amorphous InGaZnO4, O vacancy holding one H (charge 0; as H on metal; the missing O was bonded to 2 Ga and 1 Zn; nearest metals Zn at 1.8 Å, Ga at 1.9 Å, Ga at 1.9 Å, Zn at 3.2 Å and In at 3.3 Å) by LAK on r2SCAN geometries (remark: not checked against measurements; a learned potential made the glass; it may ionize in a larger cell; this form is never the stable one in HSE06) => RMS field spread σB of the whole In, Ga and H EPR hyperfine pattern about its center of gravity 138.0 mT, standard deviation of the full EPR spectrum due to In, Ga and H hyperfine splittings excluding the largest-contributing nucleus 22.8 mT, spin delocalization (participation ratio, fraction of the ~170-atom cell) 0.026